* reaction of NbHCl$_4$ with H$_2$ to form NbH$_2$Cl$_3$ and HCl in the gas phase: ωB97X-D3(BJ) activation entropy at 298 K and 1 bar (from separated reactants, singlet path) -109.2 J/(mol K), zero-point contribution to the activation enthalpy (from separated reactants, singlet path) 7.6 kJ/mol
* reaction of WOF$_4$ with PH$_3$ to form WO(PH$_2$)F$_3$ and HF in the gas phase: ωB97X-D3(BJ) activation entropy at 298 K and 1 bar (from separated reactants, singlet path) -149.4 J/(mol K), zero-point contribution to the activation enthalpy (from separated reactants, singlet path) 0.0 kJ/mol
* gas-phase abstraction reaction of O atoms with Ga(C$_2$H$_5$)$_3$ to give Ga(CH$_3$CH)(C$_2$H$_5$)$_2$ and OH: ωB97X-D3(BJ) activation entropy at 298 K and 1 bar (from separated reactants, triplet path) -109.6 J/(mol K), zero-point contribution to the activation enthalpy (from separated reactants, triplet path) -14.5 kJ/mol
* the gas-phase ligand exchange SnH3Cl + BH3 → SnH4 + BH2Cl: ωB97X-D3(BJ) activation entropy at 298 K and 1 bar (from separated reactants, singlet path) -133.9 J/(mol K), zero-point contribution to the activation enthalpy (from separated reactants, singlet path) 12.5 kJ/mol
* metathesis reaction SnCl$_4$ + Ga(CH$_3$)$_3$ → Sn(CH$_3$)Cl$_3$ + Ga(CH$_3$)$_2$Cl in the gas phase: ωB97X-D3(BJ) activation entropy at 298 K and 1 bar (from separated reactants, singlet path) -179.1 J/(mol K), zero-point contribution to the activation enthalpy (from separated reactants, singlet path) 7.2 kJ/mol
* the gas-phase protolysis MoF5I + HI → MoF4I2 + HF: ωB97X-D3(BJ) activation entropy at 298 K and 1 bar (from separated reactants, singlet path) -145.3 J/(mol K), zero-point contribution to the activation enthalpy (from separated reactants, singlet path) 1.2 kJ/mol
* gas-phase oxidative addition Pt(CH3)2(cod) + HF → PtH(CH3)2(cod)F, cod: 1,5-cyclooctadiene: ωB97X-D3(BJ) activation entropy at 298 K and 1 bar (from separated reactants, singlet path) -123.2 J/(mol K), zero-point contribution to the activation enthalpy (from separated reactants, singlet path) -1.5 kJ/mol
* metathesis reaction MoO$_2$F$_2$ + BCl$_3$ → MoO$_2$ClF + BCl$_2$F in the gas phase: ωB97X-D3(BJ) activation entropy at 298 K and 1 bar (from separated reactants, singlet path) -162.4 J/(mol K), zero-point contribution to the activation enthalpy (from separated reactants, singlet path) 1.4 kJ/mol
* reaction of TiCl$_4$ with HBr to form TiBrCl$_3$ and HCl in the gas phase: ωB97X-D3(BJ) activation entropy at 298 K and 1 bar (from separated reactants, singlet path) -125.8 J/(mol K), zero-point contribution to the activation enthalpy (from separated reactants, singlet path) -2.8 kJ/mol
* metathesis reaction SiHI$_2$CH$_2$CH$_3$ + Zn(C$_2$H$_5$)$_2$ → SiI$_2$(CH$_2$CH$_3$)$_2$ + ZnH(C$_2$H$_5$) in the gas phase: ωB97X-D3(BJ) activation entropy at 298 K and 1 bar (from separated reactants, singlet path) -206.2 J/(mol K), zero-point contribution to the activation enthalpy (from separated reactants, singlet path) 4.7 kJ/mol
* the gas-phase abstraction SiH3N(CH3)2 + NH2 → SiH3N(CH2)(CH3) + NH3: ωB97X-D3(BJ) activation entropy at 298 K and 1 bar (from separated reactants, doublet path) -130.1 J/(mol K), zero-point contribution to the activation enthalpy (from separated reactants, doublet path) -1.8 kJ/mol
* the gas-phase abstraction Cu(dmap)2 + OH → Cu(CH3N(CH3)CH2C(CH3)O)(dmap) + H2O, dmap: 1-dimethylamino-2-propoxide: ωB97X-D3(BJ) (remark: spin-contaminated) activation entropy at 298 K and 1 bar (from separated reactants, singlet path) -155.7 J/(mol K), zero-point contribution to the activation enthalpy (from separated reactants, singlet path) 2.3 kJ/mol
* the gas-phase protolysis SiCl(CH3)3 + HI → SiClI(CH3)2 + CH4: ωB97X-D3(BJ) activation entropy at 298 K and 1 bar (from separated reactants, singlet path) -145.0 J/(mol K), zero-point contribution to the activation enthalpy (from separated reactants, singlet path) 9.1 kJ/mol
* the gas-phase ligand exchange Hf(N(CH3)2)3Cp + Si2H6 → HfH(N(CH3)2)2Cp + CH3N(CH3)SiH2SiH3: ωB97X-D3(BJ) activation entropy at 298 K and 1 bar (from separated reactants, singlet path) -203.0 J/(mol K), zero-point contribution to the activation enthalpy (from separated reactants, singlet path) 12.9 kJ/mol
* metathesis reaction SiH$_2$I$_2$ + Ga(CH$_3$)$_3$ → SiHI$_2$CH$_3$ + GaH(CH$_3$)$_2$ in the gas phase: ωB97X-D3(BJ) activation entropy at 298 K and 1 bar (from separated reactants, singlet path) -187.3 J/(mol K), zero-point contribution to the activation enthalpy (from separated reactants, singlet path) 10.5 kJ/mol
* gas-phase protolysis Ru(acac)2(CO)2 + HI → Ru(acac)I(CO)2 + Hacac, Hacac: acetylacetone (enol), acac: acetylacetonate: ωB97X-D3(BJ) (ωB97X-V for some structures) activation entropy at 298 K and 1 bar (from separated reactants, singlet path) -146.1 J/(mol K), zero-point contribution to the activation enthalpy (from separated reactants, singlet path) 12.0 kJ/mol
* gas-phase abstraction Ti(N(CH3)2)2Cl2 + OH → Ti(CH3NCH2)(N(CH3)2)Cl2 + H2O: ωB97X-D3(BJ) activation entropy at 298 K and 1 bar (from separated reactants, doublet path) -161.4 J/(mol K), zero-point contribution to the activation enthalpy (from separated reactants, doublet path) -1.3 kJ/mol
* gas-phase protonolysis Rh(hfac)(CO)$_2$ + HCOOH → Rh(HCOO)(CO)$_2$ + Hhfac, Hhfac: hexafluoroacetylacetone (enol), hfac: hexafluoroacetylacetonate: ωB97X-D3(BJ) activation entropy at 298 K and 1 bar (from separated reactants, singlet path) -151.4 J/(mol K), zero-point contribution to the activation enthalpy (from separated reactants, singlet path) -8.3 kJ/mol
* gas-phase protolysis NiCp2 + CH3SH → Ni(CH3S)Cp + CpH: ωB97X-D3(BJ) activation entropy at 298 K and 1 bar (from separated reactants, triplet path) -146.2 J/(mol K), zero-point contribution to the activation enthalpy (from separated reactants, triplet path) -5.0 kJ/mol